First-principles data

At the PBEsol level, IrCoAl2 (space group P21) shows a mean Al-site bond distance (CN = 13) of 2.697 Å.